Compound	Symmetry	System	Functional	Remark	Energy of formation [eV/atom]
VNbO4	Pmma	-	PBEsol	-	-2.45
Hf4Zr8Ag3Au	I4/mmm	-	PBEsol	-	-0.17
Co5Ga6	Immm	-	SOGGA	doubtful: it includes the strain energy of another functional's geometry	-0.37
BeZn4S5	I-4m2	-	PET-OMAD-S (machine-learned potential)	-	-0.87
Cu2HgSnSe3S	Cm	-	MACE-MPA-0 (machine-learned potential)	-	-0.29
Mg2CdO3	Cc	-	r2SCAN+D3(BJ)-ATM	-	-2.30
Y3ZnGa3Ge2	P-62m	-	vdW-DF2	doubtful: it includes the strain energy of another functional's geometry	-0.43
Sc6SiGe2Br6	C2/m	-	rev-vdW-DF2	-	-1.51
Fe3CoNi2Ge3	Amm2	-	SevenNet-l3i5 (machine-learned potential)	-	-0.19
Ba2InGa3O8	R-3m	-	r2SCAN	-	-2.13
ScMn2Al5	I4/mmm	-	PBEsol	-	-0.35
YInSe3	P3m1	-	rSCAN	doubtful: it includes the strain energy of another functional's geometry	-1.42
TiTa4W5	P4/mmm	-	SG4	doubtful: it includes the strain energy of another functional's geometry	-0.05
Au3Cu8	C2/m	-	HSE06	-	-0.06
YbPdPt4	Cmmm	-	r2SCAN	doubtful: two programs disagree under PBEsol	-0.64
Pt8Ga	I4/mmm	-	r2SCAN	-	-0.20
VMo	Pm-3m	-	HSE06	doubtful: it includes the strain energy of another functional's geometry	-0.14
InGa3Al2P6	C2	-	BEEF-vdW	doubtful: it includes the strain energy of another functional's geometry	-0.46
CoCu4Al5	C2/m	-	r2SCAN+rVV10	doubtful: it includes the strain energy of another functional's geometry	-0.25
Sc3Pd12In	P4/mmm	-	r2SCAN+SOC	doubtful: it includes the strain energy of another functional's geometry	-0.78
PbBi2S4	R-3m	sheet, 1 layer	HSE06	doubtful: it includes the strain energy of another functional's geometry	-0.38
Hf4TiSSe9	Cm	two-dimensional crystal, 1 layer	LDA	doubtful: it includes the strain energy of another functional's geometry	-1.25
K2MnH6	Fm-3m	-	LDA	doubtful: it includes the strain energy of another functional's geometry	-0.14
Rh4Bi3PS4	R3	-	PBEsol	-	-0.49
Hf2Se3	P2_1/m	-	r2SCAN	-	-1.43
Sr2Zn3O5	Immm	-	LDA	doubtful: it includes the strain energy of another functional's geometry	-2.32
Sr2PtZn	P21/m	-	r2SCAN	-	-0.64
Hf3Te2Se4	Pm	-	GAM	doubtful: it includes the strain energy of another functional's geometry	-0.66
Mg3PdAl3Ge2	P-62m	-	PBEsol	-	-0.38
Zn2Sn2BiAsSb2	P1	-	PBEsol	-	-0.01
GaSc2Al2N5	C2/m	-	r2SCAN	-	-1.44
BeLa3LuS7	P6_3	-	SOGGA	-	-1.89